According to DFT-HSE06, the (11-20) surface plane of PbSe (lead selenide) (P63/mmc) (4.2 Å slab) (remark: doubtful: it includes the strain energy of another functional's geometry) has a γ_surf of 0.2 J/m^2.
At the PET-MAD-S 1.6 (machine-learned potential) level, the (11-20) Mo2CSi surface (P-6m2) (4.4 Å slab) shows a γ_surf of 2.8 J/m^2.
According to r²SCAN+SOC, the (010) HfMoSb4 surface (Cm) (3.6 Å slab) (remark: doubtful: it includes the strain energy of another functional's geometry) has a γ_surf of 0.9 J/m^2.
At the DFT-HSE06 level, the (110) Sc5PtAu4 surface (P4/mmm) (9.4 Å slab) (remark: doubtful: it includes the strain energy of another functional's geometry) shows a γ_surf of 1.2 J/m^2.
At the vdW-DF3-opt1 level, the (110) surface of Zr4Al (I4/m) (14.9 Å film) (remark: doubtful: it includes the strain energy of another functional's geometry) shows a γ_surf of 2.2 J/m^2.
According to DFT-PBEsol, the (100) surface of Sr2HfS4 (Pbam) (18.2 Å film) has a γ_surf of 0.9 J/m^2.
According to BEEF-vdW, the (010) ordered Ga0.75Al0.25As0.5Sb0.5 surface (Cm) (10.5 Å slab) (remark: doubtful: it includes the strain energy of another functional's geometry) has a γ_surf of 0.5 J/m^2.
According to DFT-PBEsol, the (100) LaRuIrGa2 surface (I-4m2) (6.5 Å slab) has a γ_surf of 1.8 J/m^2.
According to HSEsol, the (11-20) FeCo3Pd2 surface (P3m1) (5.2 Å slab) (remark: doubtful: it includes the strain energy of another functional's geometry) has a γ_surf of 1.9 J/m^2.
At the HISS level, the (010) alpha-osmium tetraphosphide surface (14.0 Å slab) (remark: doubtful: it includes the strain energy of another functional's geometry) shows a γ_surf of 1.9 J/m^2.
According to HISS+SOC, the (100) BaCdBiF surface (P4/nmm) (9.3 Å slab) (remark: doubtful: it includes the strain energy of another functional's geometry) has a γ_surf of 0.5 J/m^2.
At the PET-OMat-S (machine-learned potential) level, the (110) Pd2AuZn surface (Fm-3m) (4.4 Å slab) shows a γ_surf of 1.0 J/m^2.